Computed values

## monoclinic Sc₆Sb₂As₃Te (space group C2/m)
r2SCAN meta-GGA results
density of states N(E) averaged over approximately E_F ± 0.4 eV: 0.277 states/eV per atom

## hexagonal Y₆RuSb₂ (space group P6̄2m), neutral vacant Y site (11-fold site), supercell of 27 atoms
vdW-DF results
density of states N(E) averaged over approximately E_F ± 0.4 eV: 0.983 states/eV per atom